First-principles data

crystal & space group & system & functional & energy relative to the unstrained cell [meV/atom] & mean in-plane stress, positive in tension [GPa] \\
\hline
MgO & Fm-3m & +1.6% biaxial strain in the (001) plane & SevenNet-0 (machine-learned potential) & 3.551 & 3.609 \\
YInGa4N6 & Cm & +2.4% biaxial strain in the (010) plane & GFN1-xTB (tight binding) & 6.967 & 3.626 \\